{"compound": "ordered ScTa0.5Nb0.5O4", "space_group": "C2, #5", "method": "r2SCAN meta-GGA", "average of the 8 shortest interatomic distances from the Sc site [Å]": 2.242}
{"compound": "LaScTa2O8", "space_group": "P2, #3", "method": "DFT (PBE)", "average of the 8 shortest interatomic distances from the Sc site [Å]": 2.432}